Computed values

heterostructure of two (110)-oriented body-centered cubic tungsten leads separated by 4 atomic planes of (001)-oriented TiN in the rock-salt structure, bottom layer first, near-coincidence cell with 15, 12 and 15 surface unit cells, strain no more than 2.2%, twist angles between neighbouring crystals' close-packed directions θ$_{1}$ = 8°, θ$_{2}$ = 8° | PBEsol + Landauer transport (remark: the same calculation in r2SCAN missed its lab check on sharp joins of pure metals; an idealized interface) | specific resistance 2.62 fΩ m² | mean electron reflection probability 69.9 % | Landauer conductance per area 0.2666 ×10¹⁵ S/m²
Σ39 (752)[-111] symmetric tilt grain boundary in fcc Al | r²SCAN + Landauer transport (remark: this method missed its lab check) | specific resistance 0.379 fΩ m² | mean electron reflection probability 34.5 % | Landauer conductance per area 0.9099 ×10¹⁵ S/m²
Σ5 (001) twist grain boundary in C11b WSi2 | PBEsol+SOC + Landauer transport (remark: the same calculation in r2SCAN missed its lab check on pure metals' clean boundaries; a lower structure may exist; sensitive to the cell, as the crystal has few channels) | specific resistance 14.7 fΩ m² | mean electron reflection probability 68.3 % | Landauer conductance per area 0.04638 ×10¹⁵ S/m²
Σ7 (321)[-111] symmetric tilt grain boundary in bcc W | PBEsol + Landauer transport (remark: the same calculation in r2SCAN missed its lab check) | specific resistance 1.09 fΩ m² | mean electron reflection probability 49.9 % | Landauer conductance per area 0.4579 ×10¹⁵ S/m²
hcp Ru(0001) / 3.1 O atoms per nm² / CsCl-type RuAl(110) junction, listed bottom to top, 15:8 surface-cell match, strain ≤ 2%, close-packed rows parallel | LAK + Landauer transport (remark: the same calculation in r2SCAN missed its lab check on sharp joins of pure metals; an idealized interface) | specific resistance 1.41 fΩ m² | mean electron reflection probability (incident from the lower Ru) 71.3 % | mean electron reflection probability (incident from the upper RuAl) 64.3 % | Landauer conductance per area 0.4795 ×10¹⁵ S/m²
the MnP-type NiSi(010) / about 10 Å of melt-quenched TiN / MnP-type NiSi(010) junction, the lowest in energy of 3 small samples, listed from the bottom up, close-packed rows parallel | PBEsol + Landauer transport (remark: the same calculation in r2SCAN missed its lab check on sharp joins of pure metals; a learned potential made the glass) | specific resistance 5.74 fΩ m² | mean electron reflection probability 76.8 % | Landauer conductance per area 0.1338 ×10¹⁵ S/m²
Σ7 (21-30) twin boundary in WC-type TaN | LAK + Landauer transport (remark: the same calculation in r2SCAN missed its lab check on pure metals' clean boundaries; may include another fault beside the boundary; a lower structure may exist; sensitive to the cell, as the crystal has few channels) | specific resistance 872 fΩ m² | mean electron reflection probability 96.2 % | Landauer conductance per area 0.001103 ×10¹⁵ S/m²
Σ19 (532)[-111] symmetric tilt grain boundary in bcc Ta | LAK + Landauer transport (remark: the same calculation in r2SCAN missed its lab check; may depend on the cell's size) | specific resistance 0.715 fΩ m² | mean electron reflection probability 54.0 % | Landauer conductance per area 0.7555 ×10¹⁵ S/m²
Ir/Ir via interface, fcc (111) on both sides, with 12.1 B atoms/nm² at the interface, bottom layer first, close-packed rows kept parallel, leads in twinned orientation | r²SCAN + Landauer transport (remark: this method missed its lab check on sharp joins of pure metals; an idealized interface) | specific resistance 0.969 fΩ m² | mean electron reflection probability 64.7 % | Landauer conductance per area 0.6673 ×10¹⁵ S/m²
C11b MoSi2(110) / 2 atomic planes of rock-salt TiN(001) / C11b MoSi2(110) junction, bottom layer first, near-coincidence cell with 6, 12 and 6 surface unit cells, strain no more than 2.5%, twist angles between neighbouring crystals' close-packed directions θ$_{1}$ = 3°, θ$_{2}$ = 3° | r²SCAN + Landauer transport (remark: this method missed its lab check on sharp joins of pure metals; an idealized interface; sensitive to the cell, as the crystal has few channels) | specific resistance 8.66 fΩ m² | mean electron reflection probability 48.9 % | Landauer conductance per area 0.05650 ×10¹⁵ S/m²
Σ13 (431)[-111] symmetric tilt grain boundary in CsCl-type RhAl | PBEsol + Landauer transport (remark: the same calculation in r2SCAN missed its lab check on pure metals' clean boundaries) | specific resistance 5.11 fΩ m² | mean electron reflection probability 68.7 % | Landauer conductance per area 0.1344 ×10¹⁵ S/m²
(110) BCC V/(111) FCC Cu stack, stack order bottom → top, 5:6 coincidence-lattice match, strained by at most 1.9%, twist angle 19° between consecutive crystals' close-packed rows | r²SCAN + Landauer transport (remark: this method missed its lab check; an idealized interface; may not be converged; its magnetic state is unsure) | specific resistance 1.07 fΩ m² | mean electron reflection probability (incident from the lower V) 66.8 % | mean electron reflection probability (incident from the upper Cu) 50.8 % | Landauer conductance per area 0.5486 ×10¹⁵ S/m²
fcc Cu(111) / Pmmn Cu3Al(100) junction, listed bottom to top, 4:1 surface-cell match, strain ≤ 1.1%, close-packed rows parallel | r²SCAN + Landauer transport (remark: this method missed its lab check on sharp joins of pure metals; an idealized interface) | specific resistance 0.268 fΩ m² | mean electron reflection probability (incident from the lower Cu) 23.9 % | mean electron reflection probability (incident from the upper Cu3Al) 21.1 % | Landauer conductance per area 0.8409 ×10¹⁵ S/m²
Σ7 (0001) twist grain boundary in hcp Ru | r²SCAN + Landauer transport (remark: this method missed its lab check) | specific resistance 0.627 fΩ m² | mean electron reflection probability 51.4 % | Landauer conductance per area 0.8195 ×10¹⁵ S/m²
the Σ89 (850)[001] symmetric tilt grain boundary in fcc Rh | LAK + Landauer transport (remark: the same calculation in r2SCAN missed its lab check) | specific resistance 0.302 fΩ m² | mean electron reflection probability 41.7 % | Landauer conductance per area 1.382 ×10¹⁵ S/m²
asymmetric 48.9° grain boundary (1 -4 0)/(-10 -2 7) (Σ51) in CsCl-type NiAl | PBEsol + Landauer transport (remark: the same calculation in r2SCAN missed its lab check on pure metals' clean boundaries; a form of nearly equal energy has another resistance) | specific resistance 0.770 fΩ m² | mean electron reflection probability (incident from the (1 -4 0) grain) 42.6 % | mean electron reflection probability (incident from the (-10 -2 7) grain) 45.2 % | Landauer conductance per area 0.5706 ×10¹⁵ S/m²
junction of 4 hcp Re(0001) monolayers sandwiched between bcc Mo(110) electrodes, bottom layer first, near-coincidence cell with 14, 15 and 14 surface unit cells, strain no more than 0.9%, twist angles between neighbouring crystals' close-packed directions θ$_{1}$ = 11°, θ$_{2}$ = 11° | PBEsol + Landauer transport (remark: the same calculation in r2SCAN missed its lab check on sharp joins of pure metals; an idealized interface) | specific resistance 1.24 fΩ m² | mean electron reflection probability 59.7 % | Landauer conductance per area 0.4817 ×10¹⁵ S/m²
bcc Mo(110) / 7.1 Cl atoms per nm² / bcc W(110) junction, layers bottom-up, max. strain 0.3%, close-packed directions parallel | LAK + Landauer transport (remark: the same calculation in r2SCAN missed its lab check on sharp joins of pure metals; an idealized interface; a lower structure may exist) | specific resistance 2.19 fΩ m² | mean electron reflection probability (incident from the lower Mo) 73.2 % | mean electron reflection probability (incident from the upper W) 57.4 % | Landauer conductance per area 0.2982 ×10¹⁵ S/m²
fcc Cu(111) / fluorite AuAl2(110) junction, stack order bottom → top, 14:3 coincidence-lattice match, strained by at most 1.5%, twist angle 4° between consecutive crystals' close-packed rows | PBEsol+SOC + Landauer transport (remark: the same calculation in r2SCAN missed its lab check on sharp joins of pure metals; an idealized interface) | specific resistance 0.725 fΩ m² | mean electron reflection probability (incident from the lower Cu) 53.7 % | mean electron reflection probability (incident from the upper AuAl2) 21.3 % | Landauer conductance per area 0.5169 ×10¹⁵ S/m²
(21-32) twin boundary in WC-type WC | PBEsol+SOC + Landauer transport (remark: the same calculation in r2SCAN missed its lab check on pure metals' clean boundaries) | specific resistance 7.67 fΩ m² | mean electron reflection probability 68.1 % | Landauer conductance per area 0.08884 ×10¹⁵ S/m²
the Σ41 (910)[001] symmetric tilt grain boundary in bcc Nb | LAK + Landauer transport (remark: the same calculation in r2SCAN missed its lab check; may depend on the cell's size) | specific resistance 0.401 fΩ m² | mean electron reflection probability 43.4 % | Landauer conductance per area 1.081 ×10¹⁵ S/m²
the C11b MoSi2(110) / 11 atomic planes of Ta-terminated rock-salt TaN(111) / C11b MoSi2(110) junction, listed from the bottom up, matched at 3:7:3 surface cells, strained by up to 3.3%, each crystal's close-packed rows turned from the last one's by 19° then 19° | r²SCAN + Landauer transport (remark: this method missed its lab check on sharp joins of pure metals; an idealized interface; sensitive to the cell, as the crystal has few channels; a lower structure may exist) | specific resistance 13.7 fΩ m² | mean electron reflection probability 61.7 % | Landauer conductance per area 0.04493 ×10¹⁵ S/m²
Al-rich antiphase boundary on (1 0 1) with displacement vector 1/2[1 -1 0] in L12 Al3Li | LAK + Landauer transport (remark: the same calculation in r2SCAN missed its lab check on pure metals' clean boundaries) | specific resistance 0.325 fΩ m² | mean electron reflection probability 22.7 % | Landauer conductance per area 0.6988 ×10¹⁵ S/m²
(11-21) boundary between twin-related grains of WC-type MoP | PBEsol + Landauer transport (remark: the same calculation in r2SCAN missed its lab check on pure metals' clean boundaries) | specific resistance 1.07 fΩ m² | mean electron reflection probability 41.5 % | Landauer conductance per area 0.3877 ×10¹⁵ S/m²